DFT results

Compound & Symmetry & Functional & Remark & Result \\
\hline
In3GaAlN5 & No. 160 & PBEsol & doubtful: the gap is so narrow that the bands may be inverted & direction-averaged hole mass mh (harmonic mean) 0.118 m_e \\
HgPtCl6 & No. 12 & LDA & - & direction-averaged hole mass mh (harmonic mean) 1.666 m_e \\
CdAsSe3 & No. 148 & r2SCAN+D3(BJ) & - & direction-averaged hole mass mh (harmonic mean) 0.930 m_e \\
SnGeSi2O8 & No. 65 & LDA & - & direction-averaged hole mass mh (harmonic mean) 1.320 m_e \\
AgAlSnTe4 & No. 82 & BEEF-vdW & - & direction-averaged hole mass mh (harmonic mean) 0.230 m_e \\
TiSn2S3Se3 & P3m1 & r2SCAN+D3(BJ) & - & direction-averaged hole mass mh (harmonic mean) 0.222 m_e \\
K4Na3AgO4 & No. 121 & r2SCAN & doubtful & direction-averaged hole mass mh (harmonic mean) 2.996 m_e \\
Ba2CdO3 & C2/c & PBEsol & - & direction-averaged hole mass mh (harmonic mean) 2.187 m_e; Voigt–Reuss–Hill shear modulus 28.25 GPa; VRH-averaged elastic modulus E 74.16 GPa; Poisson's ratio (Voigt–Reuss–Hill average) 0.313; longitudinal wave speed cL in a polycrystal 4.011 km/s \\
Ca2GeO4 (calcium orthogermanate) & No. 55 & PBEsol & - & direction-averaged hole mass mh (harmonic mean) 1.884 m_e; Voigt–Reuss–Hill shear modulus 76.16 GPa; VRH-averaged elastic modulus E 193.0 GPa; Poisson's ratio (Voigt–Reuss–Hill average) 0.267; longitudinal wave speed cL in a polycrystal 7.386 km/s \\
Cs5CuAs2 & No. 166 & r2SCAN+D3(BJ)-ATM & - & direction-averaged hole mass mh (harmonic mean) 0.858 m_e; highest zone-center phonon frequency of the computed cell 262.9 cm⁻¹ \\
CsMgAs & No. 129 & PBEsol & - & direction-averaged hole mass mh (harmonic mean) 0.667 m_e; Voigt–Reuss–Hill shear modulus 16.45 GPa; VRH-averaged elastic modulus E 39.24 GPa; elastic stiffness coefficient c11 59.07 GPa; elastic stiffness coefficient c12 7.61 GPa \\
LuInV2O8 & No. 119 & r2SCAN & - & direction-averaged hole mass mh (harmonic mean) 5.330 m_e; highest zone-center phonon frequency of the computed cell 934.0 cm⁻¹ \\
SrCa2Zr3N6 & C2/m & r2SCAN & - & direction-averaged hole mass mh (harmonic mean) 0.423 m_e; highest zone-center phonon frequency of the computed cell 612.6 cm⁻¹; alloy formation enthalpy from the R-3m parent compounds CaZrN2 and SrZrN2 14.58 meV/atom \\
HgGa2PbCl4 & No. 12 & r2SCAN & - & direction-averaged hole mass mh (harmonic mean) 0.636 m_e \\
AgAlSiTe3Se & No. 1 & LDA & doubtful & direction-averaged hole mass mh (harmonic mean) 0.322 m_e \\
Au2In2Te3Se & No. 1 & PBEsol & - & direction-averaged hole mass mh (harmonic mean) 0.650 m_e; Voigt–Reuss–Hill shear modulus 12.52 GPa; VRH-averaged elastic modulus E 32.33 GPa; highest zone-center phonon frequency of the computed cell 186.8 cm⁻¹; alloy formation enthalpy from the P1 parent compounds AuInTe2 and AuInSe2 9.308 meV/atom; Poisson's ratio (Voigt–Reuss–Hill average) 0.291 \\
Rb5AgO2Te & No. 123 & GAM & doubtful & direction-averaged hole mass mh (harmonic mean) 2.056 m_e \\
TlInBr3 & No. 146 & PBEsol & - & direction-averaged hole mass mh (harmonic mean) 0.910 m_e; Voigt–Reuss–Hill shear modulus 4.33 GPa; VRH-averaged elastic modulus E 11.97 GPa; elastic stiffness coefficient c11 25.46 GPa; elastic stiffness coefficient c12 18.33 GPa; elastic stiffness coefficient c13 14.90 GPa \\
BeMg3SeTe3 & No. 156 & GLLB-SC & - & direction-averaged hole mass mh (harmonic mean) 0.530 m_e \\
CdGePBi & No. 24 & MVS & doubtful: the gap is so narrow that the bands may be inverted & direction-averaged hole mass mh (harmonic mean) 0.063 m_e \\
Al2Ga2As3Sb & Amm2 & PBEsol & - & direction-averaged hole mass mh (harmonic mean) 0.115 m_e; Voigt–Reuss–Hill shear modulus 37.34 GPa; VRH-averaged elastic modulus E 93.96 GPa; highest zone-center phonon frequency of the computed cell 362.4 cm⁻¹; Poisson's ratio (Voigt–Reuss–Hill average) 0.258; empirically predicted hardness HV 5.638 GPa \\
Hf2SnS6 & C2/m & r2SCAN+rVV10 & - & direction-averaged hole mass mh (harmonic mean) 0.879 m_e; highest zone-center phonon frequency of the computed cell 336.4 cm⁻¹ \\
MgTiO3 (magnesium titanate) & No. 63 & TM & - & direction-averaged hole mass mh (harmonic mean) 0.778 m_e \\
Mg2AlIn3O8 & R-3m & PBEsol & - & direction-averaged hole mass mh (harmonic mean) 1.312 m_e; Voigt–Reuss–Hill shear modulus 66.33 GPa; VRH-averaged elastic modulus E 173.2 GPa; elastic stiffness coefficient c11 243.6 GPa; elastic stiffness coefficient c12 107.9 GPa \\
HgP2 & No. 33 & r2SCAN & - & direction-averaged hole mass mh (harmonic mean) 0.431 m_e; Voigt–Reuss–Hill shear modulus 33.11 GPa; VRH-averaged elastic modulus E 84.45 GPa; Poisson's ratio (Voigt–Reuss–Hill average) 0.275; longitudinal wave speed cL in a polycrystal 4.117 km/s \\
Rb2BaSn2Te4 & No. 12 & LDA & doubtful & direction-averaged hole mass mh (harmonic mean) 0.630 m_e \\
Na3ScO3 & Pm-3m & r2SCAN & doubtful & direction-averaged hole mass mh (harmonic mean) 0.785 m_e \\
HgZnSSe & No. 186 & LMBJ & - & direction-averaged hole mass mh (harmonic mean) 0.404 m_e \\
Sr3Sc2O6 & No. 139 & r2SCAN & - & direction-averaged hole mass mh (harmonic mean) 1.300 m_e \\
YGaSe2 & Pm & r2SCAN & - & direction-averaged hole mass mh (harmonic mean) 0.153 m_e \\
PtSiS & Pca21 & LDA & - & direction-averaged hole mass mh (harmonic mean) 0.395 m_e \\
In3Ga2Sb3Te3 & No. 25 & r2SCAN & - & direction-averaged hole mass mh (harmonic mean) 0.331 m_e; highest zone-center phonon frequency of the computed cell 213.4 cm⁻¹; alloy formation enthalpy from the Pmm2 parent compounds Ga5Sb3Te3 and In5Sb3Te3 3.770 meV/atom \\